Computed values

CuInSnS4 [Imma], (110) surface by r²SCAN → surface energy 0.39 J/m²
PtLa$_2$Si$_2$(20$\bar{1}$) surface [C2/m] by r²SCAN → surface energy 0.82 J/m²
Al$_4$CdSb$_4$S [R3m] by strained cells' levels (r²SCAN, without spin-orbit coupling) → holes' deformation potential 3.4 eV
Cu(NH$_3$)$_2$(C$_2$N$_3$)$_2$ [P2$_1$/c] by r²SCAN+rVV10 → density 1.86 g/cm³, energy above competing phases 222 meV/atom, cohesive energy 4.56 eV/atom
Hf$_2$Se [Pnnm] by r²SCAN → formation energy -0.85 eV per atom
Fe$_2$Ta [P6$_3$/mmc] by r²SCAN → net magnetic moment 1.44 μB per atom
Zn$_4$Si$_2$O$_7$(OH)$_2$·H$_2$O [Imm2] by r²SCAN → calculated band gap 3.83 eV
HgCd4S5 [R3m] by HSE → calculated least direct gap 1.54 eV
NaTa3O8 [P21/c], (21-2) surface by r²SCAN → surface energy 1.13 J/m²
InSrIO$_6$ [P$\bar{3}$1c] by r²SCAN → formation energy -1.56 eV per atom
NiGeF$_6$ [R$\bar{3}$] by Boltzmann equation in r²SCAN → share of the lattice thermal conductivity that is tunnelling between modes at 300 K by the Boltzmann equation in r2SCAN 3.29 %, mean width of the phonons, as a share of their frequency, at 300 K by the Boltzmann equation in r2SCAN 2.00 %
Zn$_2$SeS(11$\bar{2}$0) surface [R3m] by r²SCAN → ionization potential 6.07 eV